Calculated properties

[r2SCAN] Sc2VGaC [P4/mmm]: CIELAB lightness L* = 76, CIE 1976 a* coordinate = -1, b* value = 0.00, C* value in CIELAB color space = 1
[r2SCAN] Ba₂In₃Ga₄Ge [P4̄m2]: CIELAB lightness L* = 81, CIE 1976 a* coordinate = 1, b* value = -2, C* value in CIELAB color space = 2
[r2SCAN] BaSr₅In₆ [Cmmm]: CIELAB lightness L* = 81, CIE 1976 a* coordinate = 0.00, b* value = -4, C* value in CIELAB color space = 4
[r2SCAN] BaCa₂PdO₅ [Immm]: CIELAB lightness L* = 47, CIE 1976 a* coordinate = 5, b* value = -8, C* value in CIELAB color space = 10